AFQMC on the volume (against r²SCAN) run on α-Al2O3 [R-3c] finished: AFQMC volume correction = 0.9 %